Crystal & Space group & Method & Formation energy per atom [eV per atom] \\
\hline
Na3CrNp3S8 & R-3m & r²SCAN & -1.72 \\
Na2NpF8 & I4/mmm & r2SCAN+U & -3.08 \\
LiSc$_2$TaN$_4$ & Fmm2, no. 42 & r²SCAN & -1.72 \\
Ba3Ga2Sb4 & C2/m & r2SCAN+rVV10 & -0.88 \\
Pd$_5$Pt$_2$Zn$_4$ & C2/m, no. 12 & r²SCAN & -0.44 \\
RbCaCeBr$_6$ & P-31c, no. 163 & r2SCAN+U & -2.22 \\
CrNiPd3 & C2/c & r²SCAN & -0.06 \\
Ba$_4$AuSe$_3$ & Pmmm, no. 47 & r2SCAN+rVV10 & -1.90 \\
Cs2CaCdBr6 & P-3m1 & r2SCAN+rVV10 & -1.87 \\
MgRh$_4$Zn$_2$Ga & P4/mmm, no. 123 & r²SCAN & -0.58 \\
LaMn$_4$Se$_8$ & R-3m, no. 166 & r2SCAN+rVV10 & -0.96 \\
AgMnPuO$_6$ & P-31c, no. 163 & r²SCAN & -1.81 \\
YFeGa2 & Cmmm & r²SCAN & -0.44 \\
Hf$_2$Pt$_9$In & P4/mmm, no. 123 & r²SCAN & -0.94 \\
Na3WF7 & Cm & r2SCAN+U & -2.94 \\
Mn$_2$WAl & P4/mmm, no. 123 & r²SCAN & -0.06 \\